Relaxed structures from a DFT study of N(CH3)2 adsorbed on Al/Co-terminated CoAl(110) precovered with 14.3 Al per nm²

They can include metastable forms and reference structures, such as a clean host or a free molecule. Learned potentials proposed many of the starting structures, and made any amorphous part.

A slab (Al45C2Co32H6N), relaxed in rev-vdW-DF2 with the first 32 atoms held:
86
Lattice="9.8332 0 0 -3.2777 9.2708 0 0 0 25" pbc="T T F"
Al 0 0 6
Co 2.458 0 6
Al 4.917 0 6
Co 7.375 0 6
Co -0.819 2.318 6
Al 1.639 2.318 6
Co 4.097 2.318 6
Al 6.555 2.318 6
Al -1.639 4.635 6
Co 0.819 4.635 6
Al 3.278 4.635 6
Co 5.736 4.635 6
Co -2.458 6.953 6
Al 0 6.953 6
Co 2.458 6.953 6
Al 4.917 6.953 6
Co 0.819 1.159 8.007
Al 3.278 1.159 8.007
Co 5.736 1.159 8.007
Al 8.194 1.159 8.007
Al 0 3.477 8.007
Co 2.458 3.477 8.007
Al 4.917 3.477 8.007
Co 7.375 3.477 8.007
Co -0.819 5.794 8.007
Al 1.639 5.794 8.007
Co 4.097 5.794 8.007
Al 6.555 5.794 8.007
Al -1.639 8.112 8.007
Co 0.819 8.112 8.007
Al 3.278 8.112 8.007
Co 5.736 8.112 8.007
Co 2.458 -0.001 9.979
Al 9.828 -0.001 10.001
Al 1.628 2.319 9.993
Co 4.098 2.319 9.992
Al 6.563 2.328 10.026
Co 9.004 2.326 10.02
Co 0.812 4.639 10.011
Al 3.285 4.646 10.026
Co 5.735 4.634 10.032
Al 8.187 4.634 10.041
Al 0.001 6.948 10.001
Co 2.47 6.947 10.02
Al 4.918 6.945 10.041
Co -2.458 6.954 10.007
Al 1.643 9.261 9.993
Co 4.103 9.265 10.011
Al 3.268 1.145 11.984
Co 5.74 1.128 11.977
Co 0.796 1.162 11.989
Al 4.884 3.43 12.041
Co 2.428 3.47 11.977
Al 6.575 5.822 12.037
Al -1.617 8.144 11.999
Co 0.83 8.091 11.989
Al 8.191 1.151 12.051
Al -0.015 3.499 12.06
Co 7.346 3.489 12.142
Co -0.816 5.834 12.053
Al 1.632 5.789 12.051
Co 4.118 5.771 12.142
Al 3.304 8.105 12.06
Co 5.773 8.129 12.053
Al 4.857 0.02 13.941
Al 1.678 2.268 13.941
Al 6.518 2.07 14.055
Al 3.057 4.517 14.055
Al -1.502 4.796 14.11
Al -0.061 7.064 14.068
Al 5.023 7.135 14.11
Al -3.152 9.25 14.068
Al 5.711 4.601 14.519
Al 8.979 2.37 14.787
Al 2.519 6.938 14.787
Al 2.535 0.108 15.343
Al 4.069 2.277 15.277
N 3.346 1.253 16.849
H 5.086 0.058 17.072
H 1.639 2.496 17.073
C 4.342 0.569 17.701
C 2.369 1.964 17.702
H 1.824 1.254 18.348
H 4.866 1.293 18.348
H 2.878 2.7 18.349
H 0.576 9.089 18.347

A slab (Al45C2Co32H6N), relaxed in rev-vdW-DF2 with the first 32 atoms held:
86
Lattice="9.8332 0 0 -3.2777 9.2708 0 0 0 25" pbc="T T F"
Al 0 0 6
Co 2.458 0 6
Al 4.917 0 6
Co 7.375 0 6
Co -0.819 2.318 6
Al 1.639 2.318 6
Co 4.097 2.318 6
Al 6.555 2.318 6
Al -1.639 4.635 6
Co 0.819 4.635 6
Al 3.278 4.635 6
Co 5.736 4.635 6
Co -2.458 6.953 6
Al 0 6.953 6
Co 2.458 6.953 6
Al 4.917 6.953 6
Co 0.819 1.159 8.007
Al 3.278 1.159 8.007
Co 5.736 1.159 8.007
Al 8.194 1.159 8.007
Al 0 3.477 8.007
Co 2.458 3.477 8.007
Al 4.917 3.477 8.007
Co 7.375 3.477 8.007
Co -0.819 5.794 8.007
Al 1.639 5.794 8.007
Co 4.097 5.794 8.007
Al 6.555 5.794 8.007
Al -1.639 8.112 8.007
Co 0.819 8.112 8.007
Al 3.278 8.112 8.007
Co 5.736 8.112 8.007
Co -0.819 2.318 9.981
Al 1.642 2.312 10.016
Co 4.097 2.318 10.012
Al 6.553 2.324 10.015
Co 0.818 4.64 9.999
Al 3.277 4.638 10.024
Co 5.734 4.64 10.012
Al 8.185 4.638 10.017
Co -2.458 6.953 10.015
Al -0.002 6.956 10.023
Co 2.458 6.953 10.01
Al 4.918 6.951 10.023
Al -3.268 9.268 10.017
Co -0.818 9.267 10.012
Al 1.64 9.269 10.024
Co 4.098 9.266 9.999
Al 3.28 1.156 12.022
Co 5.75 1.164 12.05
Al 8.211 1.174 11.954
Al -0.017 3.461 11.954
Co 2.444 3.472 12.05
Al 4.914 3.479 12.021
Al 1.628 5.8 12.027
Al 3.289 8.106 12.028
Co 0.844 1.139 12.06
Co 7.35 3.496 12.06
Co -0.819 5.784 12.057
Co 4.105 5.795 12.059
Al 6.57 5.81 12.052
Al -1.653 8.097 12.052
Co 0.811 8.111 12.059
Co 5.735 8.123 12.057
Al 3.119 4.682 14.034
Al 1.796 9.225 14.033
Al 9.59 0.135 14.066
Al 6.822 2.101 14.065
Al 1.372 2.535 14.065
Al -1.396 4.501 14.066
Al -0.043 6.879 14.083
Al 4.959 7.027 14.083
Al 2.391 0.08 14.579
Al 4.097 2.318 14.594
Al 5.803 4.556 14.579
Al 2.458 6.954 15.022
Al -0.819 2.318 15.608
N -0.82 2.319 17.411
H 7.835 0.578 17.56
H 0.357 4.06 17.56
C 8.331 1.319 18.207
C -0.145 3.323 18.207
H 9.035 0.773 18.868
H 7.556 1.773 18.858
H 0.624 2.872 18.867
H -0.853 3.873 18.859

A slab (Al45C2Co32H6N), relaxed in rev-vdW-DF2 with the first 32 atoms held:
86
Lattice="9.8332 0 0 -3.2777 9.2708 0 0 0 25" pbc="T T F"
Al 0 0 6
Co 2.458 0 6
Al 4.917 0 6
Co 7.375 0 6
Co -0.819 2.318 6
Al 1.639 2.318 6
Co 4.097 2.318 6
Al 6.555 2.318 6
Al -1.639 4.635 6
Co 0.819 4.635 6
Al 3.278 4.635 6
Co 5.736 4.635 6
Co -2.458 6.953 6
Al 0 6.953 6
Co 2.458 6.953 6
Al 4.917 6.953 6
Co 0.819 1.159 8.007
Al 3.278 1.159 8.007
Co 5.736 1.159 8.007
Al 8.194 1.159 8.007
Al 0 3.477 8.007
Co 2.458 3.477 8.007
Al 4.917 3.477 8.007
Co 7.375 3.477 8.007
Co -0.819 5.794 8.007
Al 1.639 5.794 8.007
Co 4.097 5.794 8.007
Al 6.555 5.794 8.007
Al -1.639 8.112 8.007
Co 0.819 8.112 8.007
Al 3.278 8.112 8.007
Co 5.736 8.112 8.007
Al 0.005 0.002 10.024
Co 2.457 0.002 10.012
Co -0.817 2.32 10.013
Al 1.635 2.316 10.015
Co 4.097 2.317 10.004
Al 6.562 2.321 10.012
Co 0.815 4.639 10.009
Al 3.278 4.64 10.015
Co 5.734 4.636 10.012
Al 8.185 4.633 10.012
Co 2.457 6.95 10.013
Al 4.917 6.947 10.024
Al 0 6.962 10.012
Co 7.368 6.958 10.005
Al 1.637 9.264 10.012
Co 4.105 9.265 10.001
Co 5.76 1.142 12.003
Al 8.216 1.148 12.008
Al 3.299 1.173 12.015
Al -0.017 3.489 12.037
Co 2.442 3.488 12.012
Al 4.91 3.452 12.015
Co -0.831 5.803 11.999
Al 1.621 5.806 12.037
Al 6.561 5.824 12.036
Al -1.665 8.097 12.036
Al 3.295 8.096 12.008
Co 0.851 1.16 12.069
Co 7.354 3.488 12.064
Co 4.106 5.764 12.069
Co 0.802 8.127 12.064
Co 5.731 8.116 12.074
Al 6.699 2.114 14.011
Al 1.575 2.467 14.036
Al 3.115 4.646 14.036
Al -1.565 4.722 14.026
Al -0.057 6.854 14.026
Al 1.879 9.204 14.012
Al 9.727 0.004 14.094
Al 4.877 7.052 14.094
Al 2.547 0.042 14.498
Al 5.726 4.538 14.499
Al 4.153 2.279 14.701
Al -0.792 2.475 14.984
Al 2.319 6.876 14.984
N 5.731 8.116 15.59
H -2.365 6.888 15.766
H 7.299 0.053 16.032
C 6.74 7.403 16.403
C 4.812 8.766 16.548
H 6.246 6.651 17.045
H -2.55 8.119 17.045
H 8.651 0.196 17.193
H 4.339 8.003 17.194

A slab (Al45C2Co32H6N), relaxed in rev-vdW-DF2 with the first 32 atoms held:
86
Lattice="9.8332 0 0 -3.2777 9.2708 0 0 0 25" pbc="T T F"
Al 0 0 6
Co 2.458 0 6
Al 4.917 0 6
Co 7.375 0 6
Co -0.819 2.318 6
Al 1.639 2.318 6
Co 4.097 2.318 6
Al 6.555 2.318 6
Al -1.639 4.635 6
Co 0.819 4.635 6
Al 3.278 4.635 6
Co 5.736 4.635 6
Co -2.458 6.953 6
Al 0 6.953 6
Co 2.458 6.953 6
Al 4.917 6.953 6
Co 0.819 1.159 8.007
Al 3.278 1.159 8.007
Co 5.736 1.159 8.007
Al 8.194 1.159 8.007
Al 0 3.477 8.007
Co 2.458 3.477 8.007
Al 4.917 3.477 8.007
Co 7.375 3.477 8.007
Co -0.819 5.794 8.007
Al 1.639 5.794 8.007
Co 4.097 5.794 8.007
Al 6.555 5.794 8.007
Al -1.639 8.112 8.007
Co 0.819 8.112 8.007
Al 3.278 8.112 8.007
Co 5.736 8.112 8.007
Co -0.819 2.318 9.981
Al 1.642 2.312 10.015
Co 4.097 2.318 10.012
Al 6.553 2.324 10.016
Co 0.818 4.64 9.999
Al 3.277 4.638 10.024
Co 5.734 4.639 10.012
Al 8.185 4.638 10.017
Co -2.458 6.953 10.014
Al -0.002 6.955 10.023
Co 2.458 6.953 10.01
Al 4.918 6.951 10.023
Al -3.268 9.268 10.017
Co -0.817 9.267 10.012
Al 1.64 9.268 10.024
Co 4.098 9.266 9.999
Al 3.28 1.156 12.022
Al 8.211 1.174 11.954
Al -0.017 3.461 11.954
Co 2.444 3.471 12.05
Al 4.914 3.479 12.022
Al 1.628 5.8 12.027
Al 3.289 8.106 12.028
Co 0.844 1.139 12.059
Co 5.75 1.164 12.05
Co 7.35 3.496 12.06
Co -0.819 5.783 12.056
Co 4.105 5.795 12.059
Al 6.57 5.81 12.052
Al -1.653 8.096 12.052
Co 0.811 8.111 12.059
Co 5.735 8.123 12.056
Al 3.12 4.681 14.034
Al 1.797 9.225 14.034
Al 9.591 0.134 14.065
Al 6.823 2.1 14.066
Al 1.373 2.534 14.065
Al -1.396 4.502 14.066
Al -0.043 6.879 14.083
Al 4.959 7.027 14.083
Al 2.391 0.08 14.58
Al 4.098 2.317 14.594
Al 5.803 4.555 14.579
Al 2.458 6.953 15.022
Al -0.819 2.317 15.608
N -0.812 2.31 17.411
H 7.801 0.598 17.558
H 0.413 4.017 17.563
C 8.323 1.32 18.206
C -0.1 3.287 18.209
H 9.02 0.75 18.853
H 7.568 1.788 18.87
H 0.666 2.809 18.853
H -0.785 3.848 18.876
